First-principles data

Nb3Al (Pm-3n), rearranged defect that began as C on Nb's site | r²SCAN + defect scattering theory (remark: not checked against measurements; the lattice has imaginary phonons in one or more functionals; may not be converged with the cell's size; a host atom left its site as it relaxed; may depend on the cell's size) | residual resistivity per atomic percent in the dilute limit: 63.9 μΩ cm per at.%
CuAl intermetallic (C2/m, monoclinic), vacancy–N complex (V_Al–N_i), vacancy on the 4i Al site whose nearest neighbor is Cu at 2.50 Å, cell with β = 125° | PBEsol + defect scattering theory (remark: not checked against measurements; only metastable, as the same atoms are lower as a pair) | average residual resistivity per at.% over crystal directions, dilute limit: 28.8 μΩ cm per at.%
copper dialuminide (I4/mcm, tetragonal), Cl at a vacancy of Al near Al on Cu's site | LAK + defect scattering theory (remark: not checked against measurements) | average residual resistivity per at.% over crystal directions, dilute limit: 15.4 μΩ cm per at.%
lithium aluminide (Fd-3m, cubic), O_Al-derived rearranged defect | PBEsol + defect scattering theory (remark: not checked against measurements; may not be converged with the cell's size; a host atom left its site as it relaxed; probably only metastable against splitting into two defects) | residual resistivity per atomic percent in the dilute limit: 96.9 μΩ cm per at.%
hafnium monosilicide (Pnma, orthorhombic), vacancy–N complex (V_Hf–N_i) | RPBE + defect scattering theory (remark: not checked against measurements; only the initial slope, as a whole at.% may add far less; spin-orbit coupling would change it) | average residual resistivity per at.% over crystal directions, dilute limit: 121 μΩ cm per at.%
ZrAl intermetallic (Cmcm, orthorhombic), vacancy–O complex (V_Zr–O_i) | r²SCAN + defect scattering theory (remark: not checked against measurements; only metastable, as the same atoms are lower as a pair) | average residual resistivity per at.% over crystal directions, dilute limit: 51.8 μΩ cm per at.% | residual resistivity increase per at.% of defects along [100], dilute limit: 23.1 μΩ cm per at.% | Δρ_0,b/c in the dilute limit: 74.0 μΩ cm per at.% | c-axis residual resistivity per atomic percent in the dilute limit: 58.2 μΩ cm per at.%
NiAl (Pm-3m), rearranged defect that began as H on Al's site | PBEsol + defect scattering theory (remark: not checked against measurements; a host atom left its site as it relaxed; another form has nearly the same energy) | residual resistivity per atomic percent in the dilute limit: 8.17 μΩ cm per at.%
Al3Ni intermetallic (Pnma, orthorhombic), vacancy–N complex (V_Al–N_i), vacancy on the 8d Al site | PBEsol + defect scattering theory (remark: not checked against measurements; only metastable, as the same atoms are lower as a pair) | average residual resistivity per at.% over crystal directions, dilute limit: 44.0 μΩ cm per at.%